DFT results

| compound | system | method | remark | result |
|---|---|---|---|---|
| In-Ga-O in the amorphous phase (In:Ga at. ratio 1:2) | O atom (bonded to 1 In and 2 Ga at 1.89 to 2.11 Å) (the higher in coupling of 2 such), pristine, quenched model 5 | HSE06 on r2SCAN geometries | such values missed their lab check; a learned potential made the glass | ¹⁷O quadrupole coupling constant (C_Q) 4.80 MHz |
| fluorinated bixbyite In2O3(111) with 3.4 F/nm² | ligand transfer F* + HBr → Br* + HF, which hands Br to a top In atom (originally bonded to 3 O and 3 F), 1.78 nm² supercell | HSE06-D3(BJ)//r2SCAN+rVV10 | r2SCAN+rVV10 missed its lab check on barriers; a barrierless path may exist | TS energy relative to separated reactants 0.12 eV; reverse barrier from the adsorbed products 1.47 eV |
| otherwise H-capped (2×2) InN(0001) bearing adatoms of nitrogen | reaction OH* + H* → H2O(g) (recombinative desorption) at an adatom and the nearest rest atom (N-H and In-OH), 1.30 nm² supercell | HSE06-D3(BJ)//r2SCAN+rVV10 | r2SCAN+rVV10 missed its lab check on barriers; a structure isn't fully relaxed; no saddle was found | barrier height 3.20 eV |
| antiparallel-stacked CaI2 bilayer in the AbC AcB configuration | stacking order: bottom → top, anions: uppercase | rev-vdW-DF2 with spin-orbit coupling | not checked against measurements | absolute Γ-point VBM position (referenced to the vacuum above) -6.424 eV; layer 1 contribution to the VBM (layers counted from the bottom) 46 %; layer 2 contribution to the VBM (layers counted from the bottom) 54 %; CBM at M vs. vacuum (top surface) -3.084 eV; CBM weight on layer 1 from the bottom 58 %; CBM weight on layer 2 from the bottom 42 % |